DFT results

Calculations on Cs2GeI2Cl2 (space group Fmm2, #42) with DD-r2SCANH with spin-orbit coupling yield an excess of the least direct gap over the band gap by DD-r2SCANH of 0.00 eV.
With DD-r2SCANH with spin-orbit coupling, we obtain for Ba4BN3H2 (space group R-3m, #166) an excess of the least direct gap over the band gap by DD-r2SCANH of 0.00 eV.
Calculations on WTeO6 (space group P312) with DD-r2SCANH with spin-orbit coupling yield an excess of the least direct gap over the band gap by DD-r2SCANH of 0.33 eV.
Calculations on RaZn2P2 (space group P-3m1, #164) with DD-r2SCANH with spin-orbit coupling yield an excess of the least direct gap over the band gap by DD-r2SCANH of 0.19 eV.
With DD-r2SCANH with spin-orbit coupling, we obtain for KBaNbO4 (space group Pnma) an excess of the least direct gap over the band gap by DD-r2SCANH of 0.00 eV.
With DD-r2SCANH with spin-orbit coupling, we obtain for Cu2WSe4 (copper tungsten selenide) (space group I-42m, #121) an excess of the least direct gap over the band gap by DD-r2SCANH of 0.24 eV.
Calculations on LiGa2SbO6 (space group Pmn21, #31) with DD-r2SCANH with spin-orbit coupling yield an excess of the least direct gap over the band gap by DD-r2SCANH of 0.00 eV.
Calculations on Zn6SiO8 (space group P-42m, #111) with DD-r2SCANH with spin-orbit coupling yield an excess of the least direct gap over the band gap by DD-r2SCANH of 0.05 eV.
With DD-r2SCANH with spin-orbit coupling, we obtain for defect chalcopyrite CdGa2S4 (space group I-4) an excess of the least direct gap over the band gap by DD-r2SCANH of 0.00 eV.
With DD-r2SCANH, we obtain for Na4Al3Si3O12Cl (space group P-43n) an excess of the least direct gap over the band gap by DD-r2SCANH of 0.00 eV.
Calculations on Li5PSe4Cl2 (space group Amm2, #38) with DD-r2SCANH with spin-orbit coupling yield an excess of the least direct gap over the band gap by DD-r2SCANH of 0.11 eV.
Calculations on Cs2MgH4 (space group C2/m, #12) with DD-r2SCANH with spin-orbit coupling yield an excess of the least direct gap over the band gap by DD-r2SCANH of 0.10 eV.
Calculations on KSiPTe (space group Cc, #9) with DD-r2SCANH with spin-orbit coupling yield an excess of the least direct gap over the band gap by DD-r2SCANH of 0.14 eV.
Calculations on MgSc2S4 (magnesium scandium sulfide) (space group P2/m, #10) with DD-r2SCANH yield an excess of the least direct gap over the band gap by DD-r2SCANH of 0.00 eV.
Calculations on PbLuInS4 (space group Pnma) with DD-r2SCANH with spin-orbit coupling yield an excess of the least direct gap over the band gap by DD-r2SCANH of 0.61 eV.
Calculations on AlAsO4 (space group I41md) with DD-r2SCANH with spin-orbit coupling yield an excess of the least direct gap over the band gap by DD-r2SCANH of 0.00 eV.